Calculated properties

BaCaSi2O6 (C2/c) by DFT (r2SCAN) => theoretical density 4.01 g/cm3, formation energy with respect to competing phases 37 meV atom⁻¹, atomization energy per atom 6.28 eV atom⁻¹
Cd3LaP3 (P6_3/mmc) by DFT (r2SCAN) => ΔE_f -0.7 eV atom⁻¹
MgCs2I2Cl4 (P4/mmm) by r2SCAN+rVV10 => average volume per atom 38 Å³/atom
Tl3CrF6 (Fm-3m) by r2SCAN+U => calculated smallest direct band-gap energy E_g,dir 3.21 eV
Hf2FeBe3 (P63/mmc) by DFT (r2SCAN) => theoretical density 9.29 g/cm3, formation energy with respect to competing phases 98 meV atom⁻¹, atomization energy per atom 4.91 eV atom⁻¹, density of states at the Fermi level 0.65 per eV per atom
Be11C4N2 (P3m1) by diffusion Monte Carlo on cohesion (with LDA's fixed nodes) => atomisation energy per atom calculated with diffusion QMC 5.00 eV atom⁻¹
chalcopyrite AlCuS2 by HSEsol => ΔE_f -1.0 eV atom⁻¹
Fe2Bi2Sr3O9 (Imm2) by r2SCAN+U => average volume per atom 15 Å³/atom
ScBaO2F (P4/mmm) by DFT (r2SCAN) => theoretical density 5.37 g/cm3, atomization energy per atom 6.24 eV atom⁻¹
Pd3Ba2O4Br2 (I4/mmm) by rev-vdW-DF2 => theoretical density 5.66 g/cm3, formation energy with respect to competing phases 147 meV atom⁻¹, density of states at the Fermi level 0.49 per eV per atom
FeCo2Ge6 (P-3m1) by DFT (r2SCAN) => maximum local magnetic moment 2.20 μB, volume magnetization μ_0M 0.00 T, abs((N_↑ − N_↓)/(N_↑ + N_↓)) at E_F 0.0 %, FM stabilisation energy against the most favourable competing order -28.8 meV per magnetic atom
AuAgF5 (Imma) by DFT (r2SCAN) => net magnetic moment μ 0.0 Bohr magnetons per atom
TaSc2LiN4 (I4/mmm), treated as non-magnetic by DFT (r2SCAN) => rigidity modulus 160 GPa, Young's modulus E 386 GPa
ordered K0.25Na0.75MgF3 (Im-3) by DFT (r2SCAN) => average volume per atom 12 Å³/atom
U2Pa5N12 (P-1) by DFT (PBE) => ΔE_f -1.6 eV atom⁻¹
VMgO3 (Cmcm) by r2SCAN+rVV10 => theoretical density 2.97 g/cm3, formation energy with respect to competing phases 24 meV atom⁻¹, atomization energy per atom 5.89 eV atom⁻¹
ordered AsSe3S3 (R32) by r2SCAN+rVV10 => ΔE_f 0.1 eV atom⁻¹
Zn2VO9P2 (I4cm) by r2SCAN+U => theoretical density 3.58 g/cm3, formation energy with respect to competing phases 5 meV atom⁻¹
MnAg7O2 (R-3m) by DFT (r2SCAN) => average volume per atom 15 Å³/atom
HfSrF6 (Cmme) by DFT (PBE) => theoretical density 5.56 g/cm3, formation energy with respect to competing phases 19 meV atom⁻¹, atomization energy per atom 5.72 eV atom⁻¹
Sr3NiRhO6 (R-3c) by r2SCAN+U => maximum local magnetic moment 1.66 μB, volume magnetization μ_0M 0.08 T, abs((N_↑ − N_↓)/(N_↑ + N_↓)) at E_F 100 %, FM stabilisation energy against the most favourable competing order -38 meV per magnetic atom
MoReCl7 (P21/c) by r2SCAN+U+rVV10 => ΔE_f -1.0 eV atom⁻¹
Ni3SnSiP (Cmc21) by DFT (PBEsol) => ΔE_f -0.5 eV atom⁻¹
WNa3O3F3 (R3) by DFT (r2SCAN) => ε_∞ (r2SCAN) 2.39
IrTiP (Pnma), treated as non-magnetic by DFT (r2SCAN) => ΔE_f -1.1 eV atom⁻¹
CoWSi (Pnma) by DFT (r2SCAN) => rigidity modulus 134.7 GPa, Young's modulus E 348 GPa
Li4ZnO3 (Cm) by r2SCANh => net magnetic moment μ 0.0 Bohr magnetons per atom
PtPoO4 (P2_1/m) by r2SCAN+rVV10 => net magnetic moment μ 0.0 Bohr magnetons per atom
V3Cr2Se6 (P312) by DFT (r2SCAN) => theoretical density 5.84 g/cm3, formation energy with respect to competing phases 41 meV atom⁻¹, atomization energy per atom 4.22 eV atom⁻¹
BiAg5Se4 (P2/m) by r2SCAN+D4 => theoretical density 7.88 g/cm3, formation energy with respect to competing phases 47 meV atom⁻¹
AgHgTeI (Pmma) by r2SCAN+rVV10 => theoretical density 6.94 g/cm3, formation energy with respect to competing phases 15 meV atom⁻¹, atomization energy per atom 2.19 eV atom⁻¹
La2AlMoO6 (R-3) by DFT (r2SCAN) => ΔE_f -3.2 eV atom⁻¹